Relaxed structures from a DFT study of N on O's site near the interface of SiO2 on the polar faces of Al0.25Ga0.75N

They can include metastable forms and reference structures, such as a clean host or a free molecule. Learned potentials proposed many of the starting structures, and made any amorphous part.

A periodic cell (Al40Ga118H12N151O145Si66, net moment 1 μB), relaxed in HSE06:
532
Lattice="11.0371 11.4701 0 -11.9201 11.4701 0 0.8757 -0.6175 24.9292" pbc="T T T"
N -2.984 7.176 0.496
N -9.176 8.836 0.457
N 2.301 8.835 0.456
N -3.424 18.648 0.492
N -6.855 11.06 0.601
N 4.625 11.061 0.598
N -2.076 4.155 0.695
N 3.295 5.713 0.728
N 0.162 6.442 0.717
N -6.056 7.93 0.7
N 5.423 7.93 0.696
N -2.516 15.626 0.693
N 2.854 17.183 0.73
N -0.278 17.913 0.717
N -5.679 16.36 0.752
N 5.798 16.36 0.756
N -1.107 1.132 0.941
N 1.034 3.39 0.861
N -0.722 9.561 0.854
N -3.695 10.318 0.858
N 7.784 10.32 0.857
N -10.037 11.882 0.879
N 1.441 11.88 0.88
N -1.548 12.602 0.941
N -4.695 13.372 0.879
N 6.782 13.372 0.88
N 0.594 14.86 0.861
N -1.163 21.032 0.853
N -7.785 14.161 0.963
N 3.693 14.161 0.963
Ga -1.185 7.709 1.24
Ga -7.384 9.297 1.226
Ga 4.094 9.297 1.222
Ga -1.625 19.181 1.239
Ga -0.324 4.695 1.348
Ga -3.45 5.405 1.258
Ga 1.922 7.03 1.274
Ga -4.259 8.509 1.315
Ga 7.221 8.509 1.311
Al -10.424 10.062 1.288
Al 1.054 10.061 1.288
Ga -8.174 12.315 1.324
Ga 3.305 12.314 1.322
Ga -0.764 16.166 1.347
Ga -3.89 16.877 1.254
Ga 1.482 18.501 1.276
Ga -2.467 2.391 1.416
Ga 2.788 3.97 1.433
Al 5.02 6.17 1.381
Al -1.991 10.853 1.443
Al 9.488 10.853 1.443
Ga -5.127 11.552 1.36
Ga 6.351 11.552 1.36
Ga -2.908 13.862 1.414
Ga 2.348 15.44 1.435
Al 4.578 17.64 1.385
Al 0.593 1.652 1.467
Al 0.152 13.122 1.466
Ga -6.011 14.638 1.507
Ga 5.467 14.638 1.511
N -3.444 5.448 3.246
N -1.205 7.719 3.217
N -7.371 9.225 3.226
N 4.107 9.226 3.223
N 1.103 9.981 3.205
N -3.884 16.919 3.242
N -1.645 19.189 3.216
N 0.662 21.451 3.205
N 0.627 1.643 3.328
N -0.31 4.689 3.292
N 5.007 6.217 3.28
N 1.972 7.012 3.259
N -4.319 8.482 3.262
N 7.16 8.483 3.259
N -2.034 10.793 3.315
N 9.445 10.793 3.314
N -5.145 11.557 3.308
N 6.333 11.558 3.308
N -8.192 12.323 3.294
N 3.287 12.324 3.293
N 0.186 13.113 3.328
N -0.75 16.16 3.291
N 4.566 17.687 3.284
N 1.532 18.482 3.261
N 2.808 3.996 3.365
N -2.945 13.875 3.356
N 8.532 13.875 3.357
N -6.01 14.675 3.417
N 5.469 14.675 3.421
N 2.367 15.467 3.368
Ga 1.03 3.436 3.948
Ga -2.088 4.208 3.929
Al 3.263 5.748 3.909
Ga 0.164 6.48 3.876
Ga -2.965 7.22 3.897
Al -6.054 7.986 3.869
Al 5.424 7.987 3.864
Al 2.385 8.757 3.883
Ga -0.696 9.498 3.862
Ga -3.818 10.272 3.917
Ga 7.66 10.272 3.916
Ga -6.904 11.018 3.921
Ga 4.574 11.019 3.921
Ga -9.969 11.796 3.879
Ga 1.51 11.796 3.878
Ga -1.595 12.592 3.929
Ga 9.883 12.592 3.93
Ga -7.797 14.124 3.948
Ga 0.59 14.906 3.949
Ga -2.528 15.68 3.926
Al -5.599 16.445 3.92
Al 5.879 16.445 3.926
Al 2.821 17.218 3.913
Ga -0.276 17.951 3.877
Ga -3.406 18.691 3.894
Al 1.944 20.227 3.886
Ga -1.137 20.969 3.862
Ga -4.709 13.342 3.971
Ga 6.769 13.342 3.974
Ga 3.681 14.124 3.952
N 3.234 5.754 5.81
N 0.185 6.45 5.849
N -2.956 7.243 5.849
N -6.062 8.024 5.779
N 5.416 8.024 5.774
N 2.404 8.736 5.809
N -0.704 9.51 5.809
N -9.982 11.808 5.824
N 1.498 11.809 5.823
N -5.593 16.441 5.814
N 5.885 16.441 5.821
N 2.793 17.224 5.815
N -3.396 18.714 5.845
N 1.963 20.207 5.812
N -1.145 20.981 5.809
N 0.995 3.442 5.878
N -2.038 4.212 5.875
N -3.855 10.306 5.873
N 7.623 10.307 5.871
N -6.88 11.005 5.885
N 4.599 11.007 5.885
N -1.6 12.58 5.863
N 9.877 12.581 5.863
N -4.728 13.307 5.904
N 6.751 13.307 5.908
N -7.805 14.117 5.886
N 3.674 14.117 5.89
N 0.555 14.913 5.879
N -2.478 15.683 5.872
N -0.254 17.921 5.851
Al 1.928 6.979 6.417
Al -7.335 9.251 6.448
Al 4.144 9.252 6.443
Ga 1.055 10.03 6.447
Ga -2.047 10.778 6.444
Ga 9.431 10.78 6.444
Al 1.487 18.45 6.421
Ga 0.615 1.62 6.469
Ga 2.781 3.957 6.45
Al -0.296 4.694 6.45
Ga -3.398 5.461 6.519
Ga 5.012 6.245 6.494
Ga -1.176 7.742 6.456
Ga -4.303 8.505 6.495
Ga 7.175 8.505 6.49
Al -5.154 11.555 6.481
Al 6.325 11.554 6.483
Ga -8.22 12.309 6.475
Ga 3.258 12.308 6.478
Ga 0.176 13.091 6.467
Ga -2.937 13.866 6.453
Ga 8.542 13.864 6.46
Ga -6.023 14.656 6.485
Ga 5.457 14.655 6.49
Ga 2.341 15.427 6.456
Al -0.736 16.165 6.451
Ga -3.84 16.932 6.512
Ga 4.571 17.716 6.502
Ga -1.617 19.212 6.456
Ga 0.613 21.499 6.452
N -0.298 4.664 8.333
N 1.93 6.956 8.319
N -0.735 16.135 8.335
N 1.49 18.428 8.325
N 0.648 1.576 8.411
N 2.812 3.916 8.384
N -1.203 7.768 8.402
N -7.299 9.227 8.361
N 4.178 9.228 8.356
N 1.064 10.09 8.41
N -2.04 10.764 8.379
N 9.435 10.766 8.377
N -5.159 11.574 8.376
N 6.318 11.574 8.378
N -8.247 12.351 8.429
N 3.231 12.35 8.434
N 0.208 13.045 8.41
N 8.538 13.849 8.379
N -2.942 13.852 8.371
N -6.054 14.695 8.438
N 5.426 14.694 8.445
N 2.372 15.386 8.391
N -1.645 19.238 8.401
N 0.622 21.559 8.417
N -3.442 5.439 8.471
N 5.062 6.241 8.486
N -4.344 8.478 8.459
N 7.133 8.475 8.452
N -3.885 16.909 8.463
N 4.621 17.712 8.496
Ga 0.115 6.459 8.928
Ga 2.381 8.758 8.898
Al -7.803 14.144 8.933
Al 3.678 14.143 8.939
Ga -0.325 17.932 8.932
Ga 1.942 20.228 8.907
Ga 1.033 3.391 9.024
Ga -2.062 4.159 9.018
Ga 3.28 5.68 9.02
Ga -3.819 10.279 8.995
Ga 7.658 10.275 8.997
Ga -6.915 11.036 9.017
Ga 4.563 11.034 9.017
Al -9.966 11.837 9.029
Al 1.511 11.833 9.035
Ga -1.611 12.568 8.964
Ga 9.869 12.562 8.98
Ga -4.711 13.377 9.015
Ga 6.769 13.373 9.022
Ga 0.592 14.858 9.029
Ga -2.504 15.632 9.011
Ga 2.838 17.151 9.028
Ga -2.965 7.236 9.101
Al -6.055 8.004 9.149
Al 5.421 8.002 9.136
Ga -0.702 9.534 9.068
Al -5.599 16.418 9.13
Al 5.88 16.417 9.137
Ga -3.408 18.705 9.094
Ga -1.154 21.008 9.07
N 2.355 8.683 10.83
N -7.834 14.189 10.771
N 3.649 14.186 10.779
N 1.919 20.156 10.846
N -2.043 4.096 10.932
N 0.153 6.485 10.851
N -3.784 10.287 10.911
N 7.684 10.276 10.905
N -1.62 12.582 10.866
N 9.867 12.575 10.88
N -2.485 15.572 10.921
N -0.287 17.956 10.856
N 0.997 3.316 10.966
N 3.205 5.72 11.003
N -2.945 7.236 11.042
N -6.946 11.017 11.004
N 4.529 11.012 11.014
N 1.544 11.847 10.984
N -9.932 11.852 10.98
N -4.664 13.381 10.962
N 6.819 13.372 10.973
N 0.553 14.775 10.974
N 2.763 17.189 11.012
N -3.389 18.705 11.034
Al 1.875 6.948 11.148
N -6.135 8.075 11.139
N 5.334 8.069 11.122
N -0.653 9.575 11.066
N -5.606 16.397 11.092
N 5.874 16.394 11.1
N -1.107 21.047 11.059
Al 1.434 18.42 11.164
Al 0.556 1.55 11.535
Ga -0.278 4.673 11.516
Ga -10.32 10.042 11.51
Ga -2.046 10.828 11.53
Ga -5.126 11.58 11.508
Ga 6.356 11.567 11.508
Ga -8.124 12.458 11.467
Ga 3.348 12.455 11.464
Al 0.106 13.005 11.541
Al -2.896 13.835 11.539
Al 8.59 13.824 11.544
Ga -0.721 16.139 11.512
Ga 2.75 3.89 11.64
Al 3.934 9.318 11.634
Ga 1.173 10.039 11.561
Ga 9.412 10.827 11.601
Ga -6.098 14.547 11.571
Ga 5.384 14.542 11.582
Ga 2.308 15.356 11.645
Ga -3.316 5.401 11.662
Ga -1.147 7.735 11.727
Ga -4.26 8.539 11.678
Ga 7.207 8.53 11.659
Al -7.536 9.331 11.661
Ga -3.758 16.872 11.657
Ga -1.592 19.208 11.72
Ga 4.972 6.213 11.79
Ga 4.533 17.684 11.797
O -6.827 13.481 13.033
O 4.66 13.473 13.045
O -8.736 9.706 13.115
O 2.646 9.699 13.091
O 0.306 1.057 13.189
H 2.803 3.791 13.164
O -0.097 5.161 13.249
H -0.937 7.85 13.246
O -0.201 12.419 13.158
O -2.599 13.607 13.23
O 8.878 13.587 13.249
H 2.364 15.245 13.169
O -0.532 16.612 13.247
H -1.405 19.329 13.243
O -4.984 11.398 13.277
O 6.518 11.395 13.287
O -2.78 5.253 13.379
O -3.947 8.922 13.444
O -3.217 16.723 13.371
O 7.436 8.858 13.453
O 4.982 6.071 13.62
N 9.062 11.061 13.635
O 4.533 17.534 13.626
O -2.391 11.045 13.703
Si -1.616 12.554 13.935
Si -3.973 10.416 14.022
Si 9.929 12.602 13.964
Si 7.442 10.341 14.051
Si -1.392 5.253 14.187
Si -1.83 16.702 14.181
Si -6.702 13.755 14.642
O 3.317 7.731 14.679
Si -8.444 9.27 14.698
Si 2.971 9.294 14.681
Si 4.783 13.757 14.652
O 2.829 19.156 14.692
O -5.525 14.889 14.794
O 5.941 14.912 14.79
O 4.303 10.153 14.902
Si 4.165 6.376 14.972
O -7.059 10.026 14.961
Si 3.704 17.818 14.976
O -8.173 14.204 15.145
O -1.295 4.017 15.22
O 3.02 5.251 15.243
O -1.393 6.563 15.176
O 3.303 14.169 15.161
O -1.743 15.468 15.216
O 2.571 16.678 15.237
O -1.815 18.013 15.167
O -0.797 1.491 15.503
O -4.529 10.499 15.549
O -1.284 12.924 15.47
O 6.848 10.409 15.563
O -6.308 12.489 15.55
O 5.221 12.515 15.577
O 1.18 3.279 15.71
O 0.727 14.688 15.683
Si 2.718 3.772 15.827
O 1.835 9.538 15.803
O -9.583 9.567 15.813
Si 2.257 15.204 15.826
O -3.727 5.595 15.903
Si -6.074 10.928 15.864
Si 5.332 10.937 15.865
O -4.147 17.048 15.904
Si -0.38 2.988 16.027
Si -0.84 14.411 15.999
Si -4.781 15.538 16.086
Si 6.689 15.551 16.083
O -6.424 6.552 16.342
O 5.076 6.571 16.339
Si -2.534 6.67 16.297
Si -2.955 18.129 16.287
O -2.852 8.261 16.542
O 8.658 8.258 16.512
O -0.989 21.124 16.636
O -0.584 9.662 16.673
O -3.766 14.471 16.749
O 7.72 14.493 16.734
Si 0.946 9.394 17.167
O -5.967 15.737 17.174
O 5.508 15.728 17.18
Si 0.539 20.872 17.156
Si 9.486 9.388 17.343
O 3.018 3.806 17.392
Si -2.028 9.391 17.376
O -6.522 10.598 17.372
O 4.84 10.583 17.353
O 2.532 15.258 17.395
O -0.84 3.083 17.587
O 8.619 10.736 17.606
O -1.28 14.51 17.567
Si 5.61 5.764 17.676
O -2.015 6.173 17.748
O -2.895 10.734 17.665
Si 5.153 17.224 17.681
O -2.436 17.651 17.744
O 1.064 7.94 17.92
O 0.648 19.418 17.912
Si -2.397 2.973 18.075
Si -2.829 14.429 18.08
O -10.046 10.548 18.23
O 1.431 10.538 18.229
O -4.558 6.277 18.508
O 6.94 6.28 18.498
O 4.408 5.645 18.741
O 3.947 17.099 18.737
Si 3.149 4.621 18.755
Si 2.685 16.08 18.753
O -2.03 20.389 18.841
Si -3.048 5.774 18.931
O -1.619 8.907 18.869
Si -6.527 11.033 18.925
Si 4.928 11.017 18.907
Si 8.036 11.505 18.933
O -3.017 13.059 18.891
O 8.447 13.053 18.851
Si -3.471 17.247 18.923
O 1.84 5.548 18.969
Si -3.443 11.516 18.997
O 1.386 17.019 18.973
O -2.895 4.162 19.073
O 6.464 11.391 19.134
O -7.428 12.373 19.114
O 4.058 12.37 19.132
O -3.311 15.636 19.064
O -5.013 11.432 19.237
Si 1.383 7.067 19.276
Si 0.95 18.546 19.273
O 3.393 3.438 19.815
O -7.024 9.745 19.797
O 4.457 9.735 19.799
Si -10.232 11.101 19.757
Si 1.247 11.094 19.755
O 2.94 14.902 19.817
O 2.109 1.177 19.968
O 2.611 7.815 20.01
O 1.664 12.641 19.963
O 2.182 19.284 20.008
Si -8.331 13.33 20.079
Si 3.142 13.326 20.085
Si -1.52 9.838 20.199
Si 9.958 9.848 20.175
O 8.661 10.787 20.244
O -0.282 10.862 20.178
O 11.194 10.876 20.178
O -2.565 6.491 20.29
O 0.104 6.884 20.276
O -2.806 10.79 20.298
O -2.996 17.965 20.282
O -0.331 18.381 20.273
Si -8.203 9.11 20.716
Si 3.272 9.106 20.717
O -9.337 10.258 20.8
O 2.147 10.261 20.802
Si -1.286 7.121 21.06
Si -1.725 18.606 21.055
O -1.419 8.713 21.333
O -1.88 20.198 21.315
O -7.574 13.363 21.501
O 3.891 13.365 21.512
O -6.129 11.22 22.11
O 5.356 11.226 22.102
O -7.837 8.662 22.24
O 3.639 8.659 22.241
O -1.381 6.461 22.569
Si -6.674 12.636 22.603
Si 4.802 12.636 22.603
O -1.819 17.945 22.563
O 5.363 4.207 23.233
O -5.33 8.638 23.181
O 6.146 8.64 23.178
O 4.922 15.681 23.234
O 0.001 4.286 23.299
O 1.567 7.31 23.26
O -0.441 15.763 23.297
O 1.129 18.783 23.259
O -1.266 1.922 23.392
O -2.695 4.103 23.398
O 2.765 4.704 23.354
O -4.077 6.259 23.41
O 7.403 6.261 23.405
O -5.484 13.419 23.38
O -1.703 13.395 23.389
O 5.989 13.42 23.383
O -3.134 15.576 23.396
O 2.324 16.174 23.357
O 1.552 0.873 23.522
Ga -5.455 10.376 23.542
Ga 6.025 10.379 23.536
O 1.112 12.342 23.522
O 4.681 6.617 23.557
O -2.744 8.331 23.581
O 8.732 8.334 23.579
Si 2.709 8.377 23.56
O -1.14 10.349 23.645
O 10.341 10.348 23.645
O -3.712 10.906 23.594
O 7.768 10.908 23.59
O 4.238 18.089 23.56
Si 2.271 19.85 23.559
Ga 1.202 5.569 23.692
Si -2.521 6.746 23.686
O -9.454 9.864 23.687
O 2.02 9.861 23.688
O -7.792 12.135 23.744
O 3.69 12.122 23.745
Ga -4.897 15.192 23.731
Ga 6.58 15.192 23.735
Ga 0.763 17.043 23.692
Si -2.961 18.22 23.681
Si -1.265 3.464 23.808
Si -1.705 14.937 23.806
Ga -0.194 0.592 23.891
Si 4.213 5.081 23.856
Si -5.325 7.237 23.854
Si 6.155 7.238 23.85
Ga -0.635 12.063 23.89
Si 3.772 16.552 23.859
Si -2.61 9.854 24.02
Si 8.869 9.856 24.018
Si -9.195 11.415 24.051
Si 2.283 11.411 24.052
H 1.937 2.752 24.767
H 0.099 9.042 24.764
H -3.857 12.723 24.785
H 7.621 12.725 24.786
H 1.498 14.223 24.767
H -0.341 20.514 24.764
H -6.815 13.578 24.88
H 4.666 13.58 24.881
